{"compound": "reaction Ru(cyclo[C(C(CH3)2)CHCHC(CH3)CHCH])* → Ru* + cyclo[C(C(CH3)2)CHCHC(CH3)CHCH]* on Ru(10-11)", "method": "harmonic transition-state theory on rev-vdW-DF2", "remark": "this method missed its lab check on barriers; an adsorbate's ring lies on the surface, and has nearly left its metal", "log10(k1/s⁻¹), forward step, T = 200 °C": -1.0, "log10(k1/s⁻¹), forward step, T = 300 °C": 1.3, "log10(k1/s⁻¹), forward step, T = 400 °C": 3.0}
{"compound": "gas-phase dissociative ionization e⁻ + V(SMe)4 → V(SMe)3⁺ (rearranged) + SMe + 2 e⁻", "method": "PBE0-D3(BJ)//ωB97X-D3(BJ)", "remark": "not checked against measurements", "0 K thermochemical threshold energy [eV]": 9.83}
{"compound": "amorphous oxide with a metal composition of In:Ga:Zn = 1:2:1", "system": "O atom (bonded to 1 In, 2 Ga and 1 Zn; 2.69 Å from the defect) at interstitial H (charge -1; as a hydroxyl; nearest metals Ga at 2.3 Å, Ga at 2.4 Å, In at 2.5 Å, Ga at 2.6 Å and In at 2.9 Å)", "method": "HSE06 on r2SCAN geometries", "remark": "such values missed their lab check; a learned potential made the glass; metals trap two of the electrons, and in HSE06 such forms are almost never as stable as charge +1; includes a lasting rearrangement of the glass", "¹⁷O quadrupole coupling constant (C_Q) [MHz]": 3.37}
{"compound": "wet chemical oxidation of the Si-Si bond in silicon (cluster model Si(SiH3)2F-SiH3) by aqueous ClO⁻", "system": "3 additional explicit water molecules, 1 M etchant, stepwise oxidation", "method": "DLPNO-CCSD(T)/CBS//B3LYP-D4 plus ωB97M-V/SMD solvation", "remark": "this method missed its lab check; no saddle was found, so a constrained structure stands in for it", "first transition-state free energy referenced to the reactants at infinite separation (silicon–oxygen bond formation, 25 °C) [kJ mol⁻¹]": 39.4}
{"compound": "metathesis reaction Ti(CH3)Cl3(g) + SiH3N(CH3)2(g) → Ti(N(CH3)2)Cl3(g) + SiH3CH3(g)", "method": "PBE0-D3(BJ)//ωB97X-D3(BJ)", "remark": "not checked against measurements", "Δ‡H at 298 K (singlet PES, referenced to separated reactants) [kJ mol⁻¹]": 47.0}
{"compound": "hexagonal niobium silicide (NbSi2)", "space_group": "P6_222", "system": "Bi_Nb center, chemical-potential range limited by precipitation of the pure elements or by vacancies forming spontaneously, without other compounds as competing phases", "method": "RPBE on r2SCAN geometries", "remark": "not checked against measurements", "heat of solution of bulk bismuth at the Nb-rich limit [eV]": 6.19, "heat of solution of bulk bismuth at the Si-rich limit [eV]": 4.61}
{"compound": "cubic gallium arsenide (GaAs)", "space_group": "F-43m", "system": "Ga-site Cu at the Ga-core Frank partial dislocation of vacancy character, 1/3⟨111⟩ partial dislocation, line along ⟨110⟩, fault in the (111) plane, core configuration of lowest energy found, periodic images of the defect 16.0 Å apart along the line", "method": "DFT (r2SCAN)", "dNN(Cu), bulk, q = -2 [Å]": 2.35, "net charge on the copper atom from Löwdin population analysis, for the bulk defect with total charge -2 [e]": 0.74}
{"compound": "Ge(100)-(2×1):H with one H per dimer atom", "system": "etch step (*Ge)2(*GeH)Ge(OCH3) + H2O(g) → (*Ge)2Ge(OCH3)(OH) + *GeH2 (H2O breaking the Ge-Ge dimer bond), 1.28 nm² supercell", "method": "HSE06-D3(BJ)//r2SCAN+rVV10 with a ωB97M-V cluster correction", "remark": "not checked against measurements", "adsorption energy E_ads before reaction (negative = exothermic) [eV]": -0.39, "product energy relative to the separated reactants [eV]": -0.21}
{"compound": "the gas-phase dissociative ionization e⁻ + Nb(O)HEt2 → NbHEt2⁺ + O + 2 e⁻", "method": "PBE0-D3(BJ)//ωB97X-D3(BJ)", "remark": "not checked against measurements", "0 K thermochemical threshold energy [eV]": 13.73}
{"compound": "theta-Al2O3", "system": "Hf_Al–Mg_Al, charge-state-specific ground-state geometry", "method": "hybrid DFT (HSE06)", "remark": "the supercell may bias an open shell's anisotropy; not checked against measurements", "CTL (+1/0) referenced to the valence band edge, cell volume changed hydrostatically by -1.5% [eV]": 0.136, "CTL (+1/0) referenced to the valence band edge, cell volume changed hydrostatically by +1.5% [eV]": 0.180, "(+1/0) charge transition level above the VBM at -2% biaxial strain in the (001) plane [eV]": 0.116, "(+1/0) charge transition level above the VBM at +2% biaxial strain in the (001) plane [eV]": 0.194, "thermodynamic transition level ε(+1/0) relative to the valence band maximum, uniaxial stress along [100] giving -1% strain [eV]": 0.152, "thermodynamic transition level ε(+1/0) relative to the valence band maximum, uniaxial stress along [100] giving +1% strain [eV]": 0.162}
{"compound": "cleavage of the Si–Si bond in the Si cluster model Si(OH)3-SiH2SiH3 by HF in water", "system": "3 additional explicit water molecules, 1 M etchant, associative mechanism", "method": "DLPNO-CCSD(T)/CBS//B3LYP-D4 plus ωB97M-V/SMD solvation", "remark": "this method missed its lab check", "Gibbs free energy of association of the separated reactants into the reactant complex at 25 °C [kJ mol⁻¹]": 22.6, "first transition-state free energy referenced to the reactants at infinite separation (silicon–fluorine bond formation, 25 °C) [kJ mol⁻¹]": 62.5, "Gibbs energy change from the separated reactants to the first intermediate (adduct) at 25 °C [kJ mol⁻¹]": 43.2, "free energy of the second transition state (Si–Si bond breaking) with respect to the isolated reactants at 25 °C [kJ mol⁻¹]": 75.2, "Gibbs energy of the 2nd intermediate with respect to the infinitely separated reactants at 25 °C (bond ruptured, new group attached to the centre) [kJ mol⁻¹]": 54.9, "Gibbs energy ΔG of transition state 3 (involving 2 hydrogen transfers) at 25 °C referenced to the reactants at infinite separation [kJ mol⁻¹]": 59.2}
{"compound": "GeH2(OH)-SiH3 + OH⁻ + N(CH3)4⁺ reaction (aqueous, Ge-Si cleavage, SiGe cluster model)", "system": "+3 explicit H2O, [preassociated etchant] = 1 M, direct path, no adduct, not the lowest found", "method": "LC-ωPBE-D3(BJ)/SMD//B3LYP-D4", "remark": "this method missed its lab check; ωB97M-V's barriers for Ge and SiGe are far above those from measured etch rates", "effective activation Gibbs energy at 25 °C (maximum rise above the lowest preceding minimum, reactants included) [kJ mol⁻¹]": 102.8}